Simulation summary

AmSb (americium monoantimonide) (space group R-3m, No. 166), La on the Am site, on 1 of 14 sublattice sites | r2SCAN (remark: doubtful: it includes the strain energy of another functional's geometry) | substitution energy: -0.91 eV
Ga3PAs2 (space group C2), (100) surface, 11.8 Å film | LDA | CBM depth below vacuum: 4.34 eV
zirconium gallium nitride (Zr$_2$GaN) (space group R3m, No. 160) | SevenNet-l3i5 (machine-learned potential) | elastic stiffness coefficient c$_{44}$: 56.54 GPa | Poisson's ratio (Voigt–Reuss–Hill average): 0.357 | aggregate compressional wave velocity V$_P$: 5.710 km s⁻¹ | speed of sound (shear waves, polycrystal): 2.695 km s⁻¹ | Θ$_D$ (elastic): 357.1 K
intermetallic Y$_2$IrRh (space group P4/mmm, No. 123), neutral Y-on-Ir antisite, cell size N$_{atoms}$ = 32 | optB88-vdW | electronic density of states near the Fermi level (within about 0.4 eV): 0.522 states/eV per atom
magnesium zinc oxide (MgZnO$_2$) (space group P-42$_1$m, No. 113), neutral Mg vacancy (site 2 of 2), cell size N$_{atoms}$ = 32 | HSE06 | theoretical HOMO-LUMO energy gap ΔE$_{HL}$: 1.668 eV | cell spin magnetic moment: 2 Bohr magnetons | max. atomic spin moment m$_s$: 0.473 Bohr magnetons
ScBiO3 (space group Pnma), (100) surface, 11.7 Å film | SOGGA (remark: doubtful: it includes the strain energy of another functional's geometry) | specific surface energy: 0.94 J/m^2
UFe2B6 (space group Immm), Se substituting for B (3-fold site), 1 in 18 | r2SCAN (remark: doubtful: it includes the strain energy of another functional's geometry) | substitution energy: 5.18 eV
intermetallic Ca$_3$Ag$_2$Zn (space group C2/m, No. 12), Li on the Ag site, on 1 of 8 sublattice sites | PBEsol | unit-cell parameter a: 5.144 Å | length of lattice vector b: 15.47 Å | unit cell dimension c: 3.652 Å | average of the 8 shortest interatomic distances from the doping site: 3.232 Å | change in average atomic volume: 1.300 %
NbSe2 (space group P-6m2), Si substituting for Se (site 4 of 4), 1 in 24 | GFN1-xTB (tight binding) | electronic density of states near the Fermi level (within about 0.4 eV): 1.139 states/eV per atom
Ga$_4$Se$_3$S (space group Pmc2$_1$, No. 26), As on the Se site (site 3 of 3), on 1 of 12 sublattice sites | rVV10 | substitution energy: 1.42 eV
trirutile nickel tantalate, Pb on the Ni site, on 1 of 4 sublattice sites | HSE06 | theoretical max. energy gap near E$_F$: 2.278 eV | theoretical HOMO-LUMO energy gap ΔE$_{HL}$: 2.278 eV | cell spin magnetic moment: 6 Bohr magnetons | max. atomic spin moment m$_s$: 1.771 Bohr magnetons
InGaB2As4 (space group P1), (010) surface, 9.2 Å film | HISS | CBM depth below vacuum: 4.21 eV